First-principles data

With r2SCAN+rVV10, we obtain for the Zr3N2 (1 0 3) surface (space group Immm) a work function of 3.11 eV.